AM05 gives La2Sr (I4/mmm, no. 139) an elastic constant C13 of 17.79 GPa, an elastic constant C33 of 39.08 GPa, an elastic constant C44 of 18.11 GPa, a Poisson's ratio (Hill average) of 0.267, a longitudinal speed of sound in a polycrystal of 2.776 km/s and a transverse speed of sound in a polycrystal of 1.565 km/s.

PBEsol predicts that Ca4BiTe2Br (I4/mmm) has an elastic constant C13 of 13.21 GPa, an elastic constant C33 of 67.81 GPa, an elastic constant C44 of 16.09 GPa, a Poisson's ratio (Hill average) of 0.242, a longitudinal speed of sound in a polycrystal of 3.721 km/s and a transverse speed of sound in a polycrystal of 2.170 km/s.

PBEsol gives CuNb2Ti (P4mm, no. 99) an elastic constant C13 of 109.9 GPa, an elastic constant C33 of 227.8 GPa, an elastic constant C44 of 49.92 GPa, a Poisson's ratio (Hill average) of 0.353, a longitudinal speed of sound in a polycrystal of 5.343 km/s and a transverse speed of sound in a polycrystal of 2.549 km/s.

PBEsol+SOC gives AgAl2Ti (I-4m2, no. 119) an elastic constant C13 of 81.98 GPa, an elastic constant C33 of 167.0 GPa, an elastic constant C44 of 51.64 GPa, a Poisson's ratio (Hill average) of 0.296, a longitudinal speed of sound in a polycrystal of 5.836 km/s and a transverse speed of sound in a polycrystal of 3.141 km/s.

PBEsol predicts that CoRhTi4 (P4/mmm, no. 123) has an elastic constant C13 of 121.0 GPa, an elastic constant C33 of 241.0 GPa, an elastic constant C44 of 86.69 GPa, a largest spin moment on one atom of 0.245 μB, a Poisson's ratio (Hill average) of 0.296 and a longitudinal speed of sound in a polycrystal of 6.334 km/s.

PBEsol gives YNi2Ga (R-3m) an elastic constant C13 of 60.41 GPa, an elastic constant C33 of 121.8 GPa, an elastic constant C44 of 32.65 GPa, a Poisson's ratio (Hill average) of 0.306, a longitudinal speed of sound in a polycrystal of 4.789 km/s and a transverse speed of sound in a polycrystal of 2.531 km/s.

r2SCAN gives FePt4 (I4/m, no. 87) an elastic constant C13 of 211.1 GPa, an elastic constant C33 of 307.8 GPa, an elastic constant C44 of 100.5 GPa, a largest spin moment on one atom of 3.471 μB, a Poisson's ratio (Hill average) of 0.359 and a longitudinal speed of sound in a polycrystal of 4.317 km/s.

r2SCAN predicts that Co2Fe2Pd (I4/mmm, no. 139) has an elastic constant C13 of 158.6 GPa, an elastic constant C33 of 242.7 GPa, an elastic constant C44 of 129.2 GPa, a largest spin moment on one atom of 2.916 μB, a Poisson's ratio (Hill average) of 0.297 and a longitudinal speed of sound in a polycrystal of 5.765 km/s.

BEEF-vdW gives WNi2 (P6/mmm) an elastic constant C13 of 121.5 GPa, an elastic constant C33 of 519.1 GPa, an elastic constant C44 of 62.49 GPa, a Poisson's ratio (Hill average) of 0.325, a longitudinal speed of sound in a polycrystal of 5.292 km/s and a transverse speed of sound in a polycrystal of 2.696 km/s.

rVV10 gives Cl6Li2Os (R-3, no. 148) an elastic constant C13 of 9.49 GPa, an elastic constant C33 of 30.44 GPa, an elastic constant C44 of 6.77 GPa, a largest spin moment on one atom of 1.270 μB and a Poisson's ratio (Hill average) of 0.274.

r2SCAN predicts that AlMn3Nb2 (P6_3/mmc, no. 194) has an elastic constant C13 of 70.26 GPa, an elastic constant C33 of 289.8 GPa, an elastic constant C44 of 49.61 GPa, a largest spin moment on one atom of 2.278 μB, a Poisson's ratio (Hill average) of 0.230 and a longitudinal speed of sound in a polycrystal of 5.356 km/s.

r2SCAN gives GdNiAl (P-62m) an elastic constant C13 of 86.24 GPa, an elastic constant C33 of 122.8 GPa, an elastic constant C44 of 58.59 GPa, a largest spin moment on one atom of 7.162 μB, a Poisson's ratio (Hill average) of 0.326 and a longitudinal speed of sound in a polycrystal of 4.424 km/s.